non-crystalline In–Ga–Zn oxide with [In]:[Ga]:[Zn] = 2:3:1, O atom (bonded to 2 In, 1 Ga and 1 Zn; 3.32 Å from the defect) at an O vacancy (charge +2; the missing O was bonded to 1 In, 1 Ga and 1 Zn; nearest metals In at 2.8 Å, Zn at 2.9 Å, Ga at 3.1 Å, In at 3.3 Å and Ga at 3.5 Å) by LAK on r²SCAN geometries (remark: such values missed their lab check; a learned potential made the glass; includes a lasting rearrangement of the glass) -> ¹⁷O QCC (C_Q) -2.65 MHz
amorphous InGaO_x (In/Ga = 1/5), O atom (bonded to 1 In and 2 Ga; 3.94 Å from the defect) at an O vacancy (charge +2; the missing O was bonded to 1 In and 3 Ga; nearest metals In at 2.0 Å, Ga at 2.2 Å, Ga at 2.4 Å, Ga at 2.8 Å and Ga at 3.3 Å) by LAK on r²SCAN geometries (remark: such values missed their lab check; a learned potential made the glass; includes a lasting rearrangement of the glass) -> ¹⁷O QCC (C_Q) 4.73 MHz
amorphous In-Zn oxide (In:Zn = 2:1), O atom (bonded to 2 In and 2 Zn; to 1 In and 2 Zn without the defect; 3.30 Å from the defect) at an O vacancy holding two H (charge +2; as one H on metal and a hydroxyl; the missing O was bonded to 2 In and 2 Zn; nearest metals In at 2.0 Å, Zn at 2.1 Å, In at 2.7 Å, Zn at 3.3 Å and Zn at 3.4 Å) by r2SCAN (remark: such values missed their lab check; a learned potential made the glass) -> ¹⁷O QCC (C_Q) 3.17 MHz, EFG tensor asymmetry 0.89
amorphous In-Ga-Zn oxide (In:Ga:Zn = 1:1:4), O atom (bonded to 1 In, 1 Ga and 1 Zn; 3.44 Å from the defect) at an O vacancy holding one H (charge +1; as H on metal; the missing O was bonded to 1 Ga and 3 Zn; nearest metals Ga at 1.7 Å, Zn at 1.9 Å, Zn at 2.5 Å, Zn at 2.6 Å and Zn at 3.2 Å) by HSE06 on r²SCAN geometries (remark: such values missed their lab check; a learned potential made the glass; includes a lasting rearrangement of the glass; the sign means little, as η is near 1) -> ¹⁷O QCC (C_Q) 4.73 MHz
amorphous InGaO_x (In/Ga = 1/1), O atom (bonded to 3 In; 3.26 Å from the defect) at interstitial H (charge -1; as a hydroxyl; nearest metals In at 2.7 Å, In at 2.7 Å, Ga at 2.9 Å, In at 3.0 Å and In at 3.0 Å) by r2SCAN (remark: such values missed their lab check; a learned potential made the glass; metals trap two of the electrons, and in HSE06 such forms are almost never as stable as charge +1) -> ¹⁷O QCC (C_Q) 4.72 MHz, EFG tensor asymmetry 0.53
non-crystalline In–Ga–Zn oxide with [In]:[Ga]:[Zn] = 2:1:2, O atom (bonded to 3 In; 3.25 Å from the defect) at an O vacancy holding one H (charge -1; as H on metal; the missing O was bonded to 3 In and 1 Ga; nearest metals Ga at 1.6 Å, In at 2.2 Å, In at 2.4 Å, In at 2.5 Å and Ga at 3.4 Å) by HSE06 on r²SCAN geometries (remark: such values missed their lab check; a learned potential made the glass; the structure isn't a minimum in HSE06; it may ionize in a larger cell; metals trap two of the electrons, and in HSE06 such forms are almost never as stable as charge +1) -> ¹⁷O QCC (C_Q) 5.70 MHz
a-InGaZnO4 at a low density of 5.53 g/cm³, O atom (bonded to 2 In, 1 Ga and 1 Zn; 2.60 Å from the defect) at interstitial H (charge -1; as a hydroxyl; nearest metals Zn at 2.4 Å, Ga at 2.4 Å, Ga at 2.5 Å, Ga at 2.6 Å and In at 2.7 Å) by LAK on r²SCAN geometries (remark: such values missed their lab check; a learned potential made the glass; metals trap two of the electrons, and in HSE06 such forms are almost never as stable as charge +1; includes a lasting rearrangement of the glass) -> ¹⁷O QCC (C_Q) 3.84 MHz
non-crystalline In–Ga–Zn oxide with [In]:[Ga]:[Zn] = 1:3:2, O atom (bonded to 1 In and 2 Ga at 1.80 to 2.08 Å), defect-free quenched configuration #4 by HSE06 on r²SCAN geometries (remark: such values missed their lab check; a learned potential made the glass) -> ¹⁷O QCC (C_Q) 5.21 MHz
amorphous In2O3 (a-In2O3), O atom (bonded to 4 In; 2.82 Å from the defect) at an O vacancy (charge 0; the missing O was bonded to 4 In; nearest metals In at 1.6 Å, In at 2.1 Å, In at 2.1 Å and In at 2.7 Å) by HSE06 on r²SCAN geometries (remark: such values missed their lab check; a learned potential made the glass; it may ionize in a larger cell) -> ¹⁷O QCC (C_Q) -2.54 MHz
non-crystalline In–Ga–Zn oxide with [In]:[Ga]:[Zn] = 3:1:1, O atom (bonded to 2 In and 2 Zn; 2.86 Å from the defect) at an O vacancy holding one H (charge +1; as H on metal; the missing O was bonded to 3 In; nearest metals In at 2.0 Å, In at 2.1 Å, In at 2.2 Å, In at 3.2 Å and Ga at 3.6 Å) by LAK on r²SCAN geometries (remark: such values missed their lab check; a learned potential made the glass) -> ¹⁷O QCC (C_Q) -3.31 MHz
amorphous InZnO_x (In/Zn = 1/2), O atom (bonded to 2 In and 3 Zn; 3.35 Å from the defect) at an O vacancy (charge +2; the missing O was bonded to 3 In and 2 Zn; nearest metals Zn at 2.2 Å, In at 2.4 Å, In at 2.4 Å, Zn at 2.4 Å and In at 2.6 Å) by LAK on r²SCAN geometries (remark: such values missed their lab check; a learned potential made the glass) -> ¹⁷O QCC (C_Q) 1.97 MHz
non-crystalline In–Ga–Zn oxide with [In]:[Ga]:[Zn] = 1:3:6, O atom (bonded to 1 Ga and 3 Zn; 3.06 Å from the defect) at interstitial H (charge -1; as a hydroxyl; nearest metals Zn at 2.5 Å, Ga at 2.5 Å, In at 2.6 Å, Zn at 2.6 Å and Zn at 2.9 Å) by HSE06 on r²SCAN geometries (remark: such values missed their lab check; a learned potential made the glass; metals trap two of the electrons, and in HSE06 such forms are almost never as stable as charge +1; includes a lasting rearrangement of the glass; the sign means little, as η is near 1) -> ¹⁷O QCC (C_Q) -2.41 MHz
non-crystalline In–Ga–Zn oxide with [In]:[Ga]:[Zn] = 1:4:1, O atom (bonded to 2 Ga and 1 Zn at 1.81 to 1.94 Å), defect-free quenched configuration #2 by r²SCAN with semicore states (remark: such values missed their lab check; a learned potential made the glass) -> ¹⁷O QCC (C_Q) 4.82 MHz
amorphous In-Ga-Zn oxide (In:Ga:Zn = 5:1:3), O atom (neighbours In at 2.07 Å (which has 5 O), In at 2.09 Å (6 O), In at 2.20 Å (6 O); 3.6 Å from the defect) at an O vacancy (charge 0; the missing O was bonded to 2 In, 1 Ga and 1 Zn; nearest metals In at 1.6 Å, In at 2.0 Å, Zn at 2.5 Å, Ga at 2.8 Å and Zn at 3.6 Å) by LAK on r²SCAN geometries (remark: such values missed their lab check; a learned potential made the glass) -> ¹⁷O QCC (C_Q) 2.96 MHz, EFG tensor asymmetry 0.58
amorphous GaZnO_x (Ga/Zn = 1/2), O atom (bonded to 1 Ga and 2 Zn at 1.80 to 1.93 Å), defect-free quenched configuration #1 by HSE06 on r²SCAN geometries (remark: such values missed their lab check; a learned potential made the glass) -> ¹⁷O QCC (C_Q) 5.38 MHz
amorphous Ga2O3 (a-Ga2O3), O atom (bonded to 3 Ga; 2.82 Å from the defect) at an O vacancy (charge 0; the missing O was bonded to 3 Ga; nearest metals Ga at 1.5 Å, Ga at 1.7 Å, Ga at 2.0 Å, Ga at 2.8 Å and Ga at 3.1 Å) by LAK on r²SCAN geometries (remark: such values missed their lab check; a learned potential made the glass) -> ¹⁷O QCC (C_Q) 3.58 MHz
non-crystalline In–Ga–Zn oxide with [In]:[Ga]:[Zn] = 1:1:2, O atom (bonded to 1 In, 1 Ga and 2 Zn at 1.91 to 2.21 Å), defect-free quenched configuration #1 by r²SCAN with semicore states (remark: such values missed their lab check; a learned potential made the glass; the sign means little, as η is near 1) -> ¹⁷O QCC (C_Q) -2.03 MHz
non-crystalline In–Ga–Zn oxide with [In]:[Ga]:[Zn] = 3:1:2, O atom (bonded to 1 Ga and 3 Zn at 1.97 to 2.03 Å), defect-free quenched configuration #3 by r2SCAN (remark: such values missed their lab check; a learned potential made the glass) -> ¹⁷O QCC (C_Q) -2.59 MHz, EFG tensor asymmetry 0.26
non-crystalline In–Ga–Zn oxide with [In]:[Ga]:[Zn] = 2:2:1, O atom (bonded to 2 In and 1 Ga; 3.69 Å from the defect) at interstitial H (charge +1; as a hydroxyl; nearest metals Ga at 2.3 Å, Ga at 2.5 Å, Zn at 2.6 Å, In at 2.7 Å and Zn at 3.2 Å) by LAK on r²SCAN geometries (remark: such values missed their lab check; a learned potential made the glass) -> ¹⁷O QCC (C_Q) 2.52 MHz
amorphous In-Zn oxide (In:Zn = 1:1), O atom (bonded to 1 In and 2 Zn; 3.95 Å from the defect) at interstitial H (charge -1; as a hydroxyl; nearest metals Zn at 2.7 Å, In at 2.7 Å, In at 2.8 Å, Zn at 2.8 Å and In at 3.0 Å) by r2SCAN (remark: such values missed their lab check; a learned potential made the glass; it may ionize in a larger cell; metals trap two of the electrons, and in HSE06 such forms are almost never as stable as charge +1; includes a lasting rearrangement of the glass) -> ¹⁷O QCC (C_Q) 3.35 MHz, EFG tensor asymmetry 0.71
amorphous Ga-Zn oxide (Ga:Zn = 1:1), O atom (bonded to 2 Ga and 2 Zn; to 1 Ga and 2 Zn without the defect; 3.69 Å from the defect) at an O vacancy (charge +2; the missing O was bonded to 1 Ga and 2 Zn; nearest metals Ga at 1.8 Å, Zn at 2.1 Å, Zn at 2.2 Å, Ga at 3.2 Å and Zn at 3.5 Å) by HSE06 on r²SCAN geometries (remark: such values missed their lab check; a learned potential made the glass) -> ¹⁷O QCC (C_Q) -4.03 MHz
non-crystalline In–Ga–Zn oxide with [In]:[Ga]:[Zn] = 4:1:1, O atom (bonded to 1 In, 1 Ga and 2 Zn; 2.64 Å from the defect) at an O vacancy (charge +2; the missing O was bonded to 3 In and 1 Ga; nearest metals In at 2.2 Å, Ga at 2.2 Å, In at 2.4 Å, In at 2.7 Å and Zn at 3.0 Å) by LAK on r²SCAN geometries (remark: such values missed their lab check; a learned potential made the glass; includes a lasting rearrangement of the glass) -> ¹⁷O QCC (C_Q) 3.48 MHz
non-crystalline In–Ga–Zn oxide with [In]:[Ga]:[Zn] = 1:2:1, O atom (bonded to 2 In and 1 Ga at 1.93 to 2.04 Å), defect-free quenched configuration #3 by HSE06 on r²SCAN geometries (remark: such values missed their lab check; a learned potential made the glass; the sign means little, as η is near 1) -> ¹⁷O QCC (C_Q) 6.31 MHz
amorphous InZnO_x (In/Zn = 1/3), O atom (bonded to 1 In and 3 Zn; 3.58 Å from the defect) at interstitial H (charge +1; as a hydroxyl; nearest metals Zn at 2.4 Å, Zn at 2.4 Å, Zn at 2.4 Å, In at 2.5 Å and In at 2.7 Å) by HSE06 on r²SCAN geometries (remark: such values missed their lab check; a learned potential made the glass; the sign means little, as η is near 1) -> ¹⁷O QCC (C_Q) -2.56 MHz
amorphous InGaO_x (In/Ga = 2/1), O atom (bonded to 2 In and 1 Ga; 3.71 Å from the defect) at interstitial H (charge +1; as a hydroxyl; nearest metals Ga at 2.4 Å, In at 2.7 Å, Ga at 2.8 Å, Ga at 3.0 Å and In at 3.2 Å) by r2SCAN (remark: such values missed their lab check; a learned potential made the glass) -> ¹⁷O QCC (C_Q) 5.12 MHz, EFG tensor asymmetry 0.32
amorphous InZnO_x (In/Zn = 5/1), O atom (bonded to 3 In and 1 Zn; to 2 In and 1 Zn without the defect; 3.54 Å from the defect) at an O vacancy (charge +2; the missing O was bonded to 4 In; nearest metals In at 2.3 Å, In at 2.5 Å, In at 2.6 Å, In at 2.7 Å and Zn at 3.2 Å) by LAK on r²SCAN geometries (remark: such values missed their lab check; a learned potential made the glass) -> ¹⁷O QCC (C_Q) 3.63 MHz
non-crystalline In–Ga–Zn oxide with [In]:[Ga]:[Zn] = 2:1:1, O atom (bonded to 2 In and 2 Ga; 3.65 Å from the defect) at an O vacancy holding one H (charge -1; as H on metal; the missing O was bonded to 2 In and 1 Ga; nearest metals In at 1.9 Å, Ga at 2.1 Å, In at 2.3 Å, Zn at 2.7 Å and Zn at 3.2 Å) by LAK on r²SCAN geometries (remark: such values missed their lab check; a learned potential made the glass; it may ionize in a larger cell; metals trap two of the electrons, and in HSE06 such forms are almost never as stable as charge +1) -> ¹⁷O QCC (C_Q) -2.69 MHz
amorphous InGaO_x (In/Ga = 3/1), O atom (bonded to 3 In and 1 Ga at 1.91 to 2.36 Å), defect-free quenched configuration #2 by LAK on r²SCAN geometries (remark: such values missed their lab check; a learned potential made the glass) -> ¹⁷O QCC (C_Q) -2.79 MHz
non-crystalline In–Ga–Zn oxide with [In]:[Ga]:[Zn] = 4:2:3, O atom (bonded to 3 In and 1 Zn; 2.78 Å from the defect) at an O vacancy (charge 0; the missing O was bonded to 2 In and 1 Ga; nearest metals Ga at 1.6 Å, In at 1.8 Å, In at 1.9 Å, In at 3.1 Å and Ga at 3.3 Å) by LAK on r²SCAN geometries (remark: such values missed their lab check; a learned potential made the glass) -> ¹⁷O QCC (C_Q) -2.22 MHz